DFT results

r²SCAN predicts that AlInPAs (Pmm2) has a volume of 24.2 Å³ per atom. GGA-PBEsol predicts that WTa$_{5}$CN$_{5}$ (P3m1) has a resistivity at 300 K of 41.7 μΩ cm. DFT-LDA predicts that Al$_{3}$InP$_{3}$Sb (P3m1) has a computed smallest direct gap of 0.308 eV. WC predicts that NbAu (Cmme) has a volume of 17.4 Å³ per atom. GGA-PBEsol predicts that LaRhIn2 (Cmcm) has a density of states within about 0.2 eV of the Fermi level of 0.456 states/eV per atom. DFT-LDA predicts that KCsAsF$_{6}$ (P3m1) (remark: doubtful: it relaxed to a cell whose proportions differ from the given one's by over 8%) has a density of states within about 0.2 eV of the Fermi level of 0.480 states/eV per atom. vdW-DF3-opt2 gives Ta2AlC (R3m) (on the lattice of V2AlC) a density of states within about 0.2 eV of the Fermi level of 0.245 states/eV per atom and a mean Fermi velocity of 6.907 10⁵ m/s. MACE-MPA-0+D3(BJ) (machine-learned potential) predicts that SiH$_{3}$Br (Cmc2$_{1}$) (remark: without LO-TO splitting) has a top optical phonon of 2199 cm⁻¹.